Compound  Symmetry  System  Method  Remark  Substitution energy [eV]
Ni3Sn-type Ni3In  -  lead dopant on an indium site, 1 out of 6  r2SCAN+rVV10  -  0.87
VPdTe4  -  Bi substituting for V in a sheet, 1 in 6  DFT-PBEsol  -  0.91
Sc12TiAl3  P4/mmm  tantalum dopant on a scandium site (site 1 of 5), 1 out of 24  DFT-PBEsol  -  0.34
CuCoSnS4  Imma  antimony dopant on a cobalt site, 1 out of 4  DFT-PBEsol  doubtful  1.15
GaAlAsSb  P3m1  bismuth dopant on an antimony site (next to 4 Ga), 1 out of 9  AM05  doubtful: it includes the strain energy of another functional's geometry  0.49
CdSnZnO3  P21/m  lithium dopant on a zinc site, 1 out of 4  HSE06+D3(BJ)  doubtful: it includes the strain energy of another functional's geometry  -0.10
L12 Ni3Fe  Pm-3m  Al substituting for Fe, 1 in 8  SevenNet-0 (machine-learned potential)  -  -1.31
MgAl2Se4  -  cadmium dopant on an aluminum site in a sheet, 1 out of 8  SevenNet-0+D3(BJ) (machine-learned potential)  -  1.24